Simulation summary

formula	symmetry	case	functional	strain energy per atom [meV atom⁻¹]	half-trace of the in-plane stress tensor (compression negative) [GPa]
CuAlTe₂ (copper aluminum ditelluride)	P3m1	under biaxial strain of +1% in the (0001) plane, other dimensions fixed	PET-MAD-S 1.6+D3(BJ) (machine-learned potential)	2.203	1.257